First-principles data

reaction cyclo[CH2CH2CH2CHCHCH]* → chd* + H* on Si-terminated TiSi(210) (axes b < c < a), chd: 1,3-cyclohexadiene by rev-vdW-DF2 => C-H distance in the transition state (breaking bond) 1.69 Å, magnitude of the transition state's imaginary frequency (rigid slab) 377 cm-1, net Bader charge on the adsorbate in the transition state -1.30 e, zero-point correction to the forward barrier -0.16 eV
pair of neutral Br and Sb atoms in vacuum, lowest state identified, spin-unrestricted SCF by scalar-relativistic r²SCAN => expectation value of S² (1.3 Å apart) 2.01, expectation value of S² (1.4 Å apart) 2.01, expectation value of S² (1.5 Å apart) 2.01, expectation value of S² (1.6 Å apart) 2.01, expectation value of S² (1.8 Å apart) 2.01, expectation value of S² (2 Å apart) 2.01
hydroxylated low-cristobalite SiO2(101) with 4.9 non-geminal silanols per nm², etch step (*O)3Si(OH) + HF(g) → (*O)2SiF(OH) + *OH (HF breaking the Si-O back bond, with a neighbouring group of the surface as the proton's relay), surface area of 1.63 nm² per cell by transition-state theory on RPBE//r²SCAN+rVV10 (remark: r2SCAN+rVV10 missed its lab check on barriers; a lower path may exist) => log10 of the rate of crossing the barrier in s⁻¹ (from the gas at 1 Torr, per free site, 25 °C) -32.6, log10 of the rate of crossing the barrier in s⁻¹ (from the gas at 1 Torr, per free site, 250 °C) -17.9, log10 of the rate of crossing the barrier in s⁻¹ (from the gas at 1 Torr, per free site, 600 °C) -10.0, log10 of the rate constant of crossing the barrier in s⁻¹ (from the adsorbed state, 25 °C) -28.4, log10 of the rate constant of crossing the barrier in s⁻¹ (from the adsorbed state, 250 °C) -11.0, log10 of the rate constant of crossing the barrier in s⁻¹ (from the adsorbed state, 600 °C) -1.9
hydroxylated m-ZrO2(-111) with 4.5 bridging OH/nm², tricarbonyl(trimethylenemethane)ruthenium adsorbed on a full inhibitor layer of butylphosphonic acid (bound by BuPO3H2 + OH* → PC4H10O3* + H2O; 4.5 per nm²), less one molecule per cell,, A = 1.33 nm² per cell by rev-vdW-DF2//r²SCAN+rVV10 (remark: not checked against measurements; the reference layer relaxed to a lower form) => molecular adsorption energy (negative if bound) -0.46 eV
amorphous Si3N4 with 4.3 NH2 and 4.3 NH per 100 Å² of surface, reaction [C5H7O2]* + Hf(NMe2)4 → NMe2* + [C5H7O2]Hf(NMe2)3 (Hf(NMe2)4 = tetrakis(dimethylamido)hafnium) at a full inhibitor layer of acetylacetone (enol) (bound by Hacac + NH2* → C5H7O2* + NH3; 3.4 per nm²), less one molecule per cell,, at a gas pressure of 10 Pa, in a 1.16 nm² simulation cell by transition-state theory on HSE06-D3(BJ)//r²SCAN+rVV10 (remark: not checked against measurements; from a constrained structure, not a true saddle; its edge-sharing tetrahedra may be unusually reactive; one patch of a glass that a learned potential made; the slab has a lower form; with estimated vibrations) => log10 of the rate constant of the reaction from the adsorbed state in s⁻¹ (250 °C) -27.2
CH2CHCHCH2O adsorbed on Rh(111) by optB88-vdW//rev-vdW-DF2 (remark: the same calculation in rev-vdW-DF2 missed its lab check) => formation energy (against CH4(g), H2O(g) and H2(g)) 3.22 eV
gas-phase ion-pair formation e⁻ + GaMe2(NEt2) → GaMe(NEt2)⁺ + CH3⁻ + e⁻ by B2GP-PLYP-D3(BJ)//ωB97X-D3(BJ) (remark: not checked against measurements) => thermochemical threshold energy at 0 K 8.91 eV
N_O in amorphous In-Ga oxide (In:Ga = 2:1), O site, originally CN = 4 with r(O–Ga) = 1.87, 1.89 Å and r(O–In) = 2.41, 2.47 Å, EC − EF = 0, w.r.t. ½N2 and ½O2 by DD-PBE0 (remark: a learned potential made the glass; not checked against measurements, and a related check on crystals missed; a single hole may be bound too weakly; one site in one model; a lower form of another sort isn't counted) => formation energy (charge 0) 4.72 eV
reaction Ru(MeCp)2(g) + 12 H2(g) → Ru(s) + 5/2 C2H4(g) + 7 CH4(g) by ωB97M-V with measured sublimation enthalpies (remark: this method missed its lab check) => reaction enthalpy at 298 K -6.30 eV
InGaZnO4 (IGZO) [No. 10], Ag_{Ga} center, ordered cation arrangement, net magnetization 0 μB (q = 0), 1 μB (q = -1) by HSE06 => mass-weighted displacement ΔQ between the charge states (0/-1) 1.79 amu^½ Å, largest displacement of an atom between the charge states (0/-1) 0.15 Å
NiSi (nickel monosilicide) [No. 62], suspended 0.6 nm diameter [010]-oriented nanowire, 8-atom Ni4Si4 repeat unit by PBEsol on rescaled r²SCAN geometries (remark: not checked against measurements) => excess energy over the bulk crystal (0 K) 1.123 eV/atom, excess energy per nominal surface area (0 K) 2.29 J/m²
pair of neutral Ga and Xe atoms in vacuum, lowest-energy state found, with respect to the isolated atoms by scalar-relativistic Hartree-Fock (remark: not checked against measurements) => interaction energy (2.2 Å apart) 3.560 eV, interaction energy (2.4 Å apart) 2.065 eV, interaction energy (2.6 Å apart) 1.219 eV, interaction energy (2.8 Å apart) 0.725 eV, interaction energy (3 Å apart) 0.431 eV, interaction energy (3.25 Å apart) 0.223 eV